First-principles data

AlBiSe (P21/m) by HSE06+D3 => computed E$_{g}$ (direct) 1.268 eV
Sb2Sc2Se3Te3 (R3m), -1.5% biaxial strain in the (0001) plane, other dimensions held by r2SCAN+rVV10 => computed E$_{g}$ (direct) 0.767 eV
Ga$_{7}$As$_{4}$Sb$_{3}$ (R3, #146) by DFT (PBEsol) => computed E$_{g}$ (direct) 0.152 eV
Ga$_{4}$Al$_{3}$SbAs$_{6}$ (R3m, #160), shear strain of +1.5% between the [11-20] and [0001] directions by HSE06 hybrid DFT => computed E$_{g}$ (direct) 0.750 eV, strain energy 0.651 meV atom⁻¹, stress in shear 0.587 GPa
SnGe$_{2}$SiSe$_{8}$ (P-4, #81) by HSE12 => computed E$_{g}$ (direct) 3.026 eV
Sr$_{2}$ZrO$_{2}$S$_{2}$ (I4/mmm, #139) by CAM-B3LYP => computed E$_{g}$ (direct) 6.418 eV, median energy of optical transitions 11.09 eV
Pb$_{2}$HgS$_{3}$ (Immm, #71) by r2SCAN meta-GGA (remark: doubtful: the gap is so narrow that the bands may be crossed or inverted) => computed E$_{g}$ (direct) 1.235 eV
Sr4Al6O12Te (I-43m) by HSE06 hybrid DFT => computed E$_{g}$ (direct) 3.857 eV
C$_{12}$H$_{14}$Cl$_{2}$N$_{2}$O$_{8}$ (P-1, #2) by rev-vdW-DF2 => computed E$_{g}$ (direct) 3.129 eV
CaNa2I4 (C2/m) by DFT (PBEsol) => computed E$_{g}$ (direct) 3.275 eV
K$_{3}$Ag$_{2}$AuAs$_{2}$ (C2/m, #12), under biaxial strain of -1.2% in the (001) plane by HSEsol => computed E$_{g}$ (direct) 1.388 eV
alpha-H2O4U, +3% biaxial strain in the (100) plane by HSE06 hybrid DFT => computed E$_{g}$ (direct) 4.043 eV, hole effective mass (harmonic mean over directions) 1.378 m_0